DFT results

[WC] Lu3SeP2 [Immm]: lowest ω_opt(Γ) (< 0 if imaginary) = 79.43 cm⁻¹
[GGA-PBEsol] BaSr2Zn3O6 [C2], at 4.5 GPa: mean atomic volume = 14.8 Å^3/atom
[B3LYP] CdSbP [C2]: lowest ω_opt(Γ) (< 0 if imaginary) = 47.72 cm⁻¹
[GGA-PBEsol] Cs3K3Br2ClI3 [Cm]: shear sound speed (polycrystalline) = 1.311 km/s, Debye temperature derived from elastic moduli = 123.7 K
[optB86b-vdW] V2CGe [R-3m]: mean atomic volume = 12.0 Å^3/atom
[M06-HF] NaRhTe2 [R-3m]: theoretical smallest direct gap = 5.852 eV
[DFT-LDA] MnAlSn [I4mm]: mean atomic volume = 14.6 Å^3/atom
[r²SCAN] ordered Sr0.75Ca0.25S [Pm-3m]: formation energy = -2.46 eV per atom
[HSE] MnNi [P-6m2] (remark: not the ground state; doubtful): theoretical band gap E_g = 0.00 eV [observed: MnNi (L1_0, P4/mmm): band gap 0 eV (a metal, no gap)]
[mTASK] BeCdSe2 [Cm]: theoretical band gap E_g = 3.23 eV
[r²SCAN+D3(BJ)] BSH [P2_1/m]: lowest ω_opt(Γ) (< 0 if imaginary) = 67.66 cm⁻¹
[GGA-PBEsol] ZnInAlS4 [I-4]: lowest ω_opt(Γ) (< 0 if imaginary) = 90.44 cm⁻¹, direction-averaged optical dielectric constant = 5.966, average κ_L at 300 K = 8.621 W m-1 K-1, lattice thermal conductivity κ_⊥ (normal to c) at 300 K = 8.370 W m-1 K-1, directionally averaged lattice thermal conductivity at 300 K without isotope scattering = 8.781 W m-1 K-1, directionally averaged long-wavelength refractive index = 2.442